[r²SCAN+rVV10] chalcopyrite copper gallium telluride: magnetic moment = 0.00 μ_B/atom